According to DFT (PBEsol), HfZrIr6Ge8 (Cm) has a density of states within about 0.4 eV of the Fermi level of 0.466 states/eV per atom and an energy of mixing from ZrIr3Ge4 and HfIr3Ge4 in the Pm structure of 0.028 meV/atom.
At the DFT-LDA level, RbPdCuF5 (Imma) shows a density of states within about 0.4 eV of the Fermi level of 0.588 states/eV per atom and a largest spin moment on one atom of 0.000 μB.
According to DFT-LDA, a neutral Cl monovacancy (v_Cl) in TlMnVCl6 (P312) (27-atom cell) has a density of states within about 0.4 eV of the Fermi level of 0.456 states/eV per atom, a spin polarisation near the Fermi level of 99.89 %, a net spin moment of the cell of 22 μB and a largest spin moment on one atom of 4.459 μB.
At the WC level, In on the Mg site (InMg) in LiMgPdSn (F-43m) (25% In) shows a density of states within about 0.4 eV of the Fermi level of 0.234 states/eV per atom.
At the r2SCAN+rVV10 level, Cu on the Al site (CuAl) (site 2 of 2) in D022 NbAl3 (I4/mmm) (1 in 27) shows a density of states within about 0.4 eV of the Fermi level of 0.244 states/eV per atom.
At the DFT (PBEsol) level, Pb4SSe2Te(110) (P4/mmm) (12.3 Å film) shows an ionization potential of 4.33 eV.
At the DFT (r2SCAN) level, Mo on the Hf site (MoHf) (12-fold site) in Hf5Te4 (I4/m) (1 in 15) shows a substitution energy of 0.49 eV.
At the rVV10 level, a neutral Au monovacancy (VAu) (site 1 of 2) in AuAsS4 (P-1) (36-atom cell, from the pure elements) shows a formation energy of 0.83 eV.
At the DFT (PBEsol) level, KScS2 (R-3m) shows a formation energy of -1.82 eV per atom.
At the DFT-LDA level, CaIrO4(010) (P21/c) (10.3 Å film) (remark: doubtful: it includes the strain energy of another functional's geometry) shows a surface energy of 1.38 J/m².
As measured, bulk TiO2 (anatase, I41/amd) has a smallest direct gap of 3.5 eV. According to vdW-DF-C09, TiO2-II(110) (7.0 Å film) has a computed smallest direct gap of 3.058 eV.
At the hybrid DFT (HSE06) level, NiCu5(010) (Amm2) (7.5 Å film) shows a work function of 4.20 eV.
According to DFT (r2SCAN), Ag2HgGeSeTe3(010) (Cm) (4.4 Å film) has a mean distance to the nearest neighbour of 2.508 Å, a distance between the film's outermost nuclei of 4.543 Å and a shortest distance between two atoms of 2.476 Å.
At the DFT (r2SCAN) level, Nb4NiAs(101) (P4/mcc) (5.8 Å film) shows a density of states within about 0.2 eV of the Fermi level of 1.033 states/eV per atom.
At the HSE06+D3(BJ) level, P on the O site (PO) (2-fold site) in CuSiO3 (Pmma) (1 in 18) (remark: not the ground state) shows a computed gap between filled and empty levels of 1.466 eV, a net spin moment of the cell of 7 μB and a largest spin moment on one atom of 0.833 μB.
According to DFT (r2SCAN), K3P (P63/mmc) has a highest zone-centre vibration of the computed cell of 179.1 cm⁻¹.